DFT results

## α-AlF3(01-12) with one added AlF3 unit, reaction Al* + 3 F* + 2 Zn(C2H5)2(g) → AlF(C2H5)2(g) + 2 ZnF(C2H5)(g) at the added Al atom (originally bonded to 5 F), 1.92 nm² cell
RPBE//r2SCAN+rVV10 results
remark: r2SCAN+rVV10 missed its lab check on which materials etch
net reaction energy per atom removed: 3.05 eV